First-principles data

DFT (PBEsol) gives intermetallic Rh3Co2 (I4/mmm, tetragonal) a density of electronic states g(E) within roughly 0.4 eV on either side of the Fermi level of 1.505 states/eV per atom, a spin polarization around the Fermi energy of -2.91 % and a largest atomic spin magnetic moment of 1.462 μB.
DFT-LDA predicts that Ag2Al2SSe3 (C2) (+3.6% uniaxial strain along [100]) has a theoretical Eg of 1.2 eV.
r2SCAN meta-GGA predicts that Al4Pb (I4/m) has an enthalpy of formation of 0.3 eV/atom.
BEEF-vdW predicts that the lithium strontium silver phosphide LiSr2AgP2 (P-6m2, hexagonal) has a V/N of 23 Å³ per atom.
revM11 predicts that AlB2P2As (I-4m2, tetragonal) ((100) in-plane biaxial strain of +3%) has a theoretical minimum direct energy gap of 6.137 eV.
r2SCAN meta-GGA gives PbSi7 (Cm) (remark: without LO-TO splitting) a highest Γ-point phonon frequency of 507 cm-1.
r²SCAN+rVV10 predicts that the molybdenum tungsten telluride MoWTe4 (P-6m2, hexagonal) (1/1 SL) has a theoretical Eg of 0.9 eV.
DFT (PBEsol) predicts that InAl4SbAs4 (R3m, rhombohedral) ((11-20) in-plane biaxial strain of +1%) (remark: without LO-TO splitting) has a highest Γ-point phonon frequency of 365 cm-1.
r²SCAN+D3(BJ) gives CsRbN3I (P42_12, tetragonal) (remark: doubtful) a hole effective mass (harmonic mean over directions) of 4.035 m_e.
PET-MAD-S 1.6+D3(BJ) (machine-learned potential) gives the gallium sulfide Ga2S5 (I4/m, tetragonal) an enthalpy of formation of -0.5 eV/atom.
DFT (PBEsol) gives MgSbSe2I (C2/m) (+1.6% uniaxial strain along [100]) a total energy per atom referenced to zero strain of 0.869 meV per atom and a uniaxial stress (+ tensile, − compressive) of 0.645 GPa.
TASK predicts that K2SbO3F (I4mm, tetragonal) has a theoretical minimum direct energy gap of 2.868 eV.